DFT-r2SCAN gives AlCoFe2 (P4mm, #99) a worst-axis ρ_0λ of 90.0 ×10⁻¹⁶ Ω m².
DFT-r2SCAN gives InIrCoZr (F-43m, #216) an abs. cross section per particle volume (small sphere in water, 400–700 nm) of 8.3 μm²/μm³ and an abs. cross section per particle volume (small sphere in water, 700–1350 nm) of 5.7 μm²/μm³.
r2SCAN+U+rVV10 gives CrCs2Cl5 (P4/mmm, #123) a convex hull distance ΔE_hull of 40 meV per atom and a density of 3.20 g cm⁻³.
DFT-HSE06 gives SnV2O6 (C2/m) a largest magnitude of the magnetisation integrated over one V-centred atomic sphere of 0.75 μB.
r2SCAN+rVV10 predicts that cadmium iodide (CdI2) (R-3m, #166) has a formation energy per atom of -0.71 eV per atom. Experimentally, CdI2 (hexagonal) has a formation enthalpy of -203.3 kJ/mol, or -0.7024 eV/atom (298 K).
DFT-r2SCAN predicts that ZnPt3 (Cmmm, #65) has an occupation n_5d per Pt atom of 9.0, a platinum 5d band centre (filled states only, Fermi level at zero) of -3.46 eV, an occupation n_3d per Zn atom of 10 and a zinc 3d band centre (filled states only, Fermi level at zero) of -7.35 eV.
DFT-r2SCAN gives LaMgCuIn (F-43m) a mean interband ε″ (800–2500 nm) of 21.
DFT-r2SCAN predicts that Sc5RhAg4 (P4/mmm) has a R at λ = 450 nm of 34 %, a R at λ = 550 nm of 33 %, a R at λ = 633 nm of 46 % and a R at λ = 650 nm of 48 %.